{"compound": "loss of one H atom from adsorbed NHNH to the Rh(111) surface, leaving NHN* and H*", "method": "harmonic transition-state theory on r2SCAN+rVV10//rev-vdW-DF2", "remark": "the same calculation in rev-vdW-DF2 missed its lab check on barriers; the slab's lower magnetic state isn't used", "log10 of the forward rate constant in s⁻¹ (200 °C)": 5.5, "log10 of the forward rate constant in s⁻¹ (300 °C)": 6.9, "log10 of the forward rate constant in s⁻¹ (400 °C)": 7.8, "log10 of the backward rate constant in s⁻¹ (300 °C, per site at unit coverages)": 3.8, "log10 of the reaction probability per collision from the gas (300 °C)": 0.0}
{"compound": "the reaction AlH(iPr-amd)* → Al(iPr-amd)* + H* on Cu(111)", "system": "iPr-amd: N,N'-diisopropylacetamidinate", "method": "harmonic transition-state theory on optB88-vdW//rev-vdW-DF2", "remark": "the same calculation in rev-vdW-DF2 missed its lab check on barriers", "log10 of the forward rate constant in s⁻¹ (200 °C)": 12.4, "log10 of the forward rate constant in s⁻¹ (300 °C)": 12.6, "log10 of the forward rate constant in s⁻¹ (400 °C)": 12.8, "log10 of the backward rate constant in s⁻¹ (300 °C, per site at unit coverages)": 11.8}
{"compound": "the reaction W(C2H4)F5* → WF5* + C2H4* on W(110)", "method": "harmonic transition-state theory on RPBE//rev-vdW-DF2", "remark": "a bond is so stretched that an adsorbate may be little more than its pieces; the saddle is mainly another motion than the bond's breaking", "log10 of the forward rate constant in s⁻¹ (200 °C)": 11.5, "log10 of the forward rate constant in s⁻¹ (300 °C)": 11.7, "log10 of the forward rate constant in s⁻¹ (400 °C)": 11.9}
{"compound": "loss of one H atom from adsorbed CH3CH2OH to the Ir(111) surface, leaving CH3CH2O* and H*", "method": "harmonic transition-state theory on optB88-vdW//rev-vdW-DF2", "remark": "the same calculation in rev-vdW-DF2 missed its lab check on barriers", "log10 of the forward rate constant in s⁻¹ (200 °C)": 6.5, "log10 of the forward rate constant in s⁻¹ (300 °C)": 7.6, "log10 of the forward rate constant in s⁻¹ (400 °C)": 8.3, "log10 of the backward rate constant in s⁻¹ (300 °C, per site at unit coverages)": 7.9, "log10 of the reaction probability per collision from the gas (300 °C)": -2.2}
{"compound": "the reaction cyclo[CH(SiH)CHCHCHCH]* → cyclo[CH(Si)CHCHCHCH]* + H* on Si-terminated C49-TiSi2(021) (axes a < c < b)", "method": "harmonic transition-state theory on rev-vdW-DF2", "remark": "this method missed its lab check on barriers", "log10 of the forward rate constant in s⁻¹ (200 °C)": 8.8, "log10 of the forward rate constant in s⁻¹ (300 °C)": 9.9, "log10 of the forward rate constant in s⁻¹ (400 °C)": 10.7, "log10 of the backward rate constant in s⁻¹ (300 °C, per site at unit coverages)": 7.1}
{"compound": "the reaction Al(C2H5)I* → AlI* + C2H5* on Al-terminated γ-TiAl(110)", "method": "harmonic transition-state theory on r2SCAN+rVV10//rev-vdW-DF2", "remark": "the same calculation in rev-vdW-DF2 missed its lab check on barriers; the slab's lower magnetic state isn't used", "log10 of the forward rate constant in s⁻¹ (200 °C)": 8.2, "log10 of the forward rate constant in s⁻¹ (300 °C)": 8.9, "log10 of the forward rate constant in s⁻¹ (400 °C)": 9.4, "log10 of the backward rate constant in s⁻¹ (300 °C, per site at unit coverages)": 11.9}
{"compound": "reaction Ru(Cp)* + O* → Ru* + cyclo[CH(O)CHCHCHCH]* on Ru(10-15)", "method": "harmonic transition-state theory on rev-vdW-DF2", "remark": "this method missed its lab check on barriers; the saddle is only one stage's, and another may be higher; the barrier may be far too high, as the path may not begin at the reactant's lowest pose; DFT didn't follow the whole path", "log10 of the forward rate constant in s⁻¹ (200 °C, per site at unit coverages)": -12.3, "log10 of the forward rate constant in s⁻¹ (300 °C, per site at unit coverages)": -7.9, "log10 of the forward rate constant in s⁻¹ (400 °C, per site at unit coverages)": -4.8, "log10 of the backward rate constant in s⁻¹ (300 °C, per site at unit coverages)": 8.2}
{"compound": "the reaction CH2OH* → CHOH* + H* on Mo/N-terminated β-Mo2N(001)", "method": "harmonic transition-state theory on r2SCAN+rVV10//rev-vdW-DF2", "remark": "the same calculation in rev-vdW-DF2 missed its lab check on barriers; the program warned about an electronic state", "log10 of the forward rate constant in s⁻¹ (200 °C)": 6.3, "log10 of the forward rate constant in s⁻¹ (300 °C)": 7.5, "log10 of the forward rate constant in s⁻¹ (400 °C)": 8.3, "log10 of the backward rate constant in s⁻¹ (300 °C, per site at unit coverages)": 6.9}
{"compound": "dissociation of adsorbed Al(N(CH3)2)F into adsorbed AlF and N(CH3)2 on Al-terminated Al3Ta(110)", "method": "harmonic transition-state theory on r2SCAN+rVV10//rev-vdW-DF2", "remark": "the same calculation in rev-vdW-DF2 missed its lab check on barriers", "log10 of the forward rate constant in s⁻¹ (200 °C)": 0.5, "log10 of the forward rate constant in s⁻¹ (300 °C)": 2.7, "log10 of the forward rate constant in s⁻¹ (400 °C)": 4.3, "log10 of the backward rate constant in s⁻¹ (300 °C, per site at unit coverages)": 9.0}
{"compound": "elementary step CH2CH* + * → CH2* + CH* on tetragonal WSi2(112) with Si termination", "method": "harmonic transition-state theory on RPBE//rev-vdW-DF2", "remark": "the surface itself rearranges", "log10 of the forward rate constant in s⁻¹ (200 °C)": 4.1, "log10 of the forward rate constant in s⁻¹ (300 °C)": 5.7, "log10 of the forward rate constant in s⁻¹ (400 °C)": 6.8, "log10 of the backward rate constant in s⁻¹ (300 °C, per site at unit coverages)": 2.9}
{"compound": "loss of one H atom from adsorbed CCCHCHCC to the Mo(321) surface, leaving CCCHCCC* and H*", "method": "harmonic transition-state theory on r2SCAN+rVV10//rev-vdW-DF2", "remark": "the same calculation in rev-vdW-DF2 missed its lab check on barriers", "log10 of the forward rate constant in s⁻¹ (200 °C)": 3.5, "log10 of the forward rate constant in s⁻¹ (300 °C)": 5.2, "log10 of the forward rate constant in s⁻¹ (400 °C)": 6.3, "log10 of the backward rate constant in s⁻¹ (300 °C, per site at unit coverages)": 4.1}
{"compound": "dissociation step *Ti(HCl)NCl → *TiNCl + *HCl on the (100) facet of TiN terminated by both N and Ti", "method": "harmonic transition-state theory on rev-vdW-DF2", "remark": "this method missed its lab check on barriers; freeing the products takes more than this barrier; a reactant or product has no intact minimum", "log10 of the forward rate constant in s⁻¹ (200 °C)": 10.4, "log10 of the forward rate constant in s⁻¹ (300 °C)": 10.8, "log10 of the forward rate constant in s⁻¹ (400 °C)": 11.0}
{"compound": "reaction NiCl* + H* → Ni* + HCl* on Ni/Si-terminated NiSi(111)", "method": "harmonic transition-state theory on rev-vdW-DF2", "remark": "this method missed its lab check on barriers", "log10 of the forward rate constant in s⁻¹ (200 °C, per site at unit coverages)": -8.6, "log10 of the forward rate constant in s⁻¹ (300 °C, per site at unit coverages)": -4.7, "log10 of the forward rate constant in s⁻¹ (400 °C, per site at unit coverages)": -2.0, "log10 of the backward rate constant in s⁻¹ (300 °C, per site at unit coverages)": 9.0}
{"compound": "SiCl4* → SiCl3* + Cl* on the Si-terminated NbSi2(10-12) surface", "method": "harmonic transition-state theory on r2SCAN+rVV10//rev-vdW-DF2", "remark": "the same calculation in rev-vdW-DF2 missed its lab check on barriers", "log10 of the forward rate constant in s⁻¹ (200 °C)": 6.7, "log10 of the forward rate constant in s⁻¹ (300 °C)": 7.7, "log10 of the forward rate constant in s⁻¹ (400 °C)": 8.3, "log10 of the backward rate constant in s⁻¹ (300 °C, per site at unit coverages)": -1.8, "log10 of the reaction probability per collision from the gas (300 °C)": -4.8}
{"compound": "HN(CH3)2* → N(CH3)2* + H* on the Si-terminated TaSi2(10-12) surface", "method": "harmonic transition-state theory on RPBE//rev-vdW-DF2", "log10 of the forward rate constant in s⁻¹ (200 °C)": 2.5, "log10 of the forward rate constant in s⁻¹ (300 °C)": 4.3, "log10 of the forward rate constant in s⁻¹ (400 °C)": 5.6, "log10 of the backward rate constant in s⁻¹ (300 °C, per site at unit coverages)": 3.6, "log10 of the reaction probability per collision from the gas (300 °C)": -8.9}
{"compound": "AlCl2I* → AlCl2* + I* on the Al-terminated Al3Ti(110) surface", "method": "harmonic transition-state theory on rev-vdW-DF2", "remark": "this method missed its lab check on barriers", "log10 of the forward rate constant in s⁻¹ (200 °C)": 11.7, "log10 of the forward rate constant in s⁻¹ (300 °C)": 11.9, "log10 of the forward rate constant in s⁻¹ (400 °C)": 12.0, "log10 of the backward rate constant in s⁻¹ (300 °C, per site at unit coverages)": 11.7, "log10 of the reaction probability per collision from the gas (300 °C)": 0.0}